First-principles data

Ca3SiO5 in P63mc by DFT (r2SCAN) → electron mass (in the ab plane) 0.52 m_e, electron mass (along c) 0.48 m_e
K2LiTmCl6 in #14 by r2SCAN+rVV10 → electron mass (at 16° from the normal to the ab plane) 4.4 m_e, electron mass (along b) 4.5 m_e, electron mass (at 16° from a) 11 m_e
Fr2P3 in #69 by r2SCAN+rVV10 → electron mass (along c) 0.33 m_e, electron mass (along b) 0.52 m_e, electron mass (along a) 1.5 m_e
C3H3NOS2 in #14 by r2SCAN+rVV10 → electron mass (at 18° from [10−1]) 2.4 m_e, electron mass (at 7° from [101]) 4.1 m_e, electron mass (along b) 7.2 m_e
Sm4O4Se3 in #38 by DFT (r2SCAN) → electron mass (along a) 0.089 m_e, electron mass (along b) 1.8 m_e, electron mass (along c) 4.0 m_e
RbCoSbF6 in P3 by r2SCAN+U → electron mass (in the ab plane) 16 m_e
TiCl3 in #12 by r2SCAN+U+rVV10 → electron mass (along a) 9.0 m_e, electron mass (along b) 15 m_e, electron mass (normal to the ab plane) 15 m_e
Ba3Ti2O7 in #42 by DFT (r2SCAN) → electron mass (along c) 0.69 m_e, electron mass (along a) 1.1 m_e
BiFeO3 in #15 by r2SCAN+U → electron mass (at 20° from c) 2.7 m_e, electron mass (along b) 2.7 m_e, electron mass (at 20° from the normal to the bc plane) 4.5 m_e
BaCoOsO6 in #149 by r2SCAN+U → electron mass (in the ab plane) 4.3 m_e, electron mass (along c) 7.1 m_e
CdIn2Po4 in I-4 by r2SCAN+rVV10 → electron mass (in the ab plane) 0.037 m_e, electron mass (along c) 0.080 m_e
K2BaMo2O8 in R-3m by DFT (r2SCAN) → electron mass (in the ab plane) 3.6 m_e, electron mass (along c) 4.8 m_e
RbBF4 in #62 by DFT (r2SCAN) → electron mass (along b) 0.56 m_e, electron mass (along c) 0.58 m_e, electron mass (along a) 0.59 m_e
C15H14O5 in #4 by r2SCAN+rVV10 → electron mass (along b) 5.3 m_e, electron mass (at 11° from a) 30 m_e
Na4SeO5 in P-1 by DFT (r2SCAN) → electron mass (at 23° from the normal to the bc plane) 0.57 m_e, electron mass (at 12° from the normal to the ac plane) 0.59 m_e, electron mass (at 5° from [10−1]) 0.61 m_e
Au4ICl3 in #35 by r2SCAN+rVV10 → electron mass (along a) 0.82 m_e, electron mass (along b) 0.89 m_e, electron mass (along c) 1.2 m_e
C20H18I4N4O2 in #2 by r2SCAN+rVV10 → electron mass (along a) 0.048 m_e, electron mass (at 6° from the normal to the ab plane) 8.8 m_e, electron mass (normal to the ac plane) 50 m_e
BiBr3 in C2/m by r2SCAN+rVV10 → electron mass (along b) 0.51 m_e, electron mass (at 6° from a) 0.53 m_e, electron mass (at 6° from the normal to the ab plane) 3.5 m_e
Tl3PbMn2Cl9 in #164 by r2SCAN+U+rVV10 → electron mass (in the ab plane) 0.87 m_e, electron mass (along c) 0.86 m_e
LiCa3OsO6 in #167 by DFT (r2SCAN) → electron mass (in the ab plane) 3.3 m_e, electron mass (along c) 3.0 m_e
LaAlTe3 in #12 by r2SCAN+rVV10 → electron mass (along b) 0.52 m_e, electron mass (at 18° from [10−1]) 0.72 m_e, electron mass (at 34° from [101]) 0.92 m_e
BiMoO4F in #14 by DFT (r2SCAN) → electron mass (at 17° from the normal to the ab plane) 0.86 m_e, electron mass (along b) 2.0 m_e, electron mass (at 17° from a) 3.1 m_e
CsYBe2Cl8 in #148 by r2SCAN+rVV10 → electron mass (in the ab plane) 2.7 m_e, electron mass (along c) 27 m_e
C18H14Te in #15 by r2SCAN+rVV10 → electron mass (along b) 2.2 m_e, electron mass (at 20° from [101]) 3.3 m_e